Formula; Space group; Case; experiment; Theory; Remark; Result
Y4SbS3; Cmmm; -; -; MACE-MPA-0 (machine-learned potential); -; lowest optical phonon frequency at Γ (imaginary shown as negative) 75.24 cm⁻¹
tetragonal Cl5 Nb1 Rb2 Se1; I4mm; -; -; r2SCAN+D3(BJ); -; "lowest optical phonon frequency at Γ (imaginary shown as negative) 23.73 cm⁻¹; mean electronic dielectric constant ε∞ 3.514; zero-frequency electronic refractive index (directional average) 1.875"
InB3Sb2As2; Amm2; -; -; HSE; -; lowest optical phonon frequency at Γ (imaginary shown as negative) -44.27 cm⁻¹
tetragonal Cu1 Ir1 Mg4; I422; -; -; HISS; -; lowest optical phonon frequency at Γ (imaginary shown as negative) 97.84 cm⁻¹
tetragonal Bi1 O4 Sb1; I4_1/a; -; -; HSE; -; lowest optical phonon frequency at Γ (imaginary shown as negative) 61.35 cm⁻¹
tetragonal Hf1 Ni2 Pt1; P4/mmm; constrained to the HfPtPd2 lattice; -; SevenNet-0 (machine-learned potential); -; lowest optical phonon frequency at Γ (imaginary shown as negative) 59.27 cm⁻¹
Hf2Mn3Fe; R-3m; +1% uniaxial strain along [0001]; -; r²SCAN; doubtful; lowest optical phonon frequency at Γ (imaginary shown as negative) 150.0 cm⁻¹
orthorhombic Ag2 S4 Si1 Sr1; I222; constrained to the BaAg2SiS4 lattice; -; GGA-PBEsol; -; lowest optical phonon frequency at Γ (imaginary shown as negative) 45.64 cm⁻¹
rhombohedral Ga1 N1; R3m; pressurized to 2.5 GPa; "Ga1 N1 (hexagonal, P63mc) at ambient pressure: refractive index 2.4; Ga1 N1 (wurtzite, P63mc) at ambient pressure: electronic permittivity 5.35 (high-frequency)"; GGA-PBEsol; -; "lowest optical phonon frequency at Γ (imaginary shown as negative) 86.78 cm⁻¹; mean electronic dielectric constant ε∞ 5.903; zero-frequency electronic refractive index (directional average) 2.430; linear birefringence (e-ray index minus o-ray index) 0.016"
Al5Bi2As2Sb; R3m; -; -; r²SCAN; -; lowest optical phonon frequency at Γ (imaginary shown as negative) 30.87 cm⁻¹
monoclinic C3 Mo2 Ti2; C2/m; (001) biaxial strain, ε = +2.25%; -; GGA-PBEsol; -; lowest optical phonon frequency at Γ (imaginary shown as negative) 178.4 cm⁻¹
trigonal C2 K1 Na1 Pd1; P3m1; -; -; HSE; -; lowest optical phonon frequency at Γ (imaginary shown as negative) 63.24 cm⁻¹
rhombohedral In1 Li1 O2; R3m; -; -; GGA-PBEsol; -; "lowest optical phonon frequency at Γ (imaginary shown as negative) -57.27 cm⁻¹; mean electronic dielectric constant ε∞ 4.061; zero-frequency electronic refractive index (directional average) 2.015; linear birefringence (e-ray index minus o-ray index) -0.192"
tetragonal Li2 O4 Pb1 Zn1; I-42m; -; -; GGA-PBEsol; -; lowest optical phonon frequency at Γ (imaginary shown as negative) 103.0 cm⁻¹
cubic Ag1 Au4 Zr1; F-43m; constrained to the ZrAgCu4 lattice; -; r²SCAN; -; lowest optical phonon frequency at Γ (imaginary shown as negative) -78.33 cm⁻¹
ScPt2Ag; I4/mmm; -; -; GGA-PBEsol; -; "lowest optical phonon frequency at Γ (imaginary shown as negative) 113.5 cm⁻¹; phonon-limited basal-plane resistivity at 300 K 9.250 μΩ-cm; phonon-limited electrical resistivity ρc at 300 K 6.825 μΩ-cm; e-ph coupling constant 0.164; electron mean free path (EMFP) at 300 K 17.99 nm"
rhombohedral B2 In2 P1 Sb3; R3m; -; -; r²SCAN; -; lowest optical phonon frequency at Γ (imaginary shown as negative) 29.76 cm⁻¹
tetragonal Al1 Mn1 Os1; P4/nmm; ε_[100] = -1%, uniaxial; -; PET-OMat-S (machine-learned potential); -; lowest optical phonon frequency at Γ (imaginary shown as negative) 109.0 cm⁻¹
orthorhombic Hg1 P2; Pna2_1; ε_[001] = -0.75%, uniaxial; -; r²SCAN; -; "lowest optical phonon frequency at Γ (imaginary shown as negative) 41.61 cm⁻¹; mean electronic dielectric constant ε∞ 11.67; zero-frequency electronic refractive index (directional average) 3.417"
rhombohedral Ag3 F7 Ti1; R3m; ε_[11-20] = +1%, uniaxial; -; GGA-PBEsol; -; "lowest optical phonon frequency at Γ (imaginary shown as negative) 44.88 cm⁻¹; mean electronic dielectric constant ε∞ 3.965; zero-frequency electronic refractive index (directional average) 1.991"
Sn3GeO8; P-4m2; at 2.5 GPa; -; rigid-ion Morse (force field); -; lowest optical phonon frequency at Γ (imaginary shown as negative) 62.69 cm⁻¹
RhLi2Ga; P4/mmm; -; -; GGA-PBEsol; -; lowest optical phonon frequency at Γ (imaginary shown as negative) 149.4 cm⁻¹
orthorhombic Al3 As3 In2 Sb2; Imm2; -; -; SevenNet-0 (machine-learned potential); -; lowest optical phonon frequency at Γ (imaginary shown as negative) 36.67 cm⁻¹
cubic La3 O1 Sn1; Pm-3m; -; -; GGA-PBEsol; -; lowest optical phonon frequency at Γ (imaginary shown as negative) 96.26 cm⁻¹
tetragonal Ba1 S4 W1; I4_1/amd; -; -; GGA-PBEsol; -; "lowest optical phonon frequency at Γ (imaginary shown as negative) -35.02 cm⁻¹; mean electronic dielectric constant ε∞ 4.940; zero-frequency electronic refractive index (directional average) 2.223"
tetragonal Ag1 Mg3 Zn2; P4/mmm; -; -; GGA-PBEsol; -; lowest optical phonon frequency at Γ (imaginary shown as negative) 85.78 cm⁻¹
tetragonal Be1 Cd1 O4 Zn2; I-42m; -; -; SevenNet-l3i5 (machine-learned potential); -; lowest optical phonon frequency at Γ (imaginary shown as negative) 118.9 cm⁻¹
monoclinic Al1 Bi4 In3; Pm; -; -; GGA-PBEsol; -; lowest optical phonon frequency at Γ (imaginary shown as negative) 15.10 cm⁻¹
tetragonal Be1 Cd2 S2 Te1; I-4m2; -; -; GGA-PBEsol; -; lowest optical phonon frequency at Γ (imaginary shown as negative) 33.20 cm⁻¹
L21 MnCo2Sn; -; -; -; HSE; doubtful; lowest optical phonon frequency at Γ (imaginary shown as negative) 152.4 cm⁻¹
ZrNbV2Ge2; P4mm; -; -; HSEsol; -; lowest optical phonon frequency at Γ (imaginary shown as negative) 109.1 cm⁻¹
rhombohedral Al1 As1 Ga1 P1; R3m; ε_[0001] = -1%, uniaxial; -; HSE; -; lowest optical phonon frequency at Γ (imaginary shown as negative) 80.54 cm⁻¹